Calculated properties

We ran r²SCAN + SOC on holes in Zn2SiO4-III (Pnma) and found that its Seebeck coefficient (1e+18 cm⁻³ doping, 600 K) is 749 μV/K, its Seebeck coefficient (1e+19 cm⁻³ doping, 600 K) is 551 μV/K, its Seebeck coefficient (1e+20 cm⁻³ doping, 600 K) is 357 μV/K and its Seebeck coefficient (1e+21 cm⁻³ doping, 600 K) is 181 μV/K.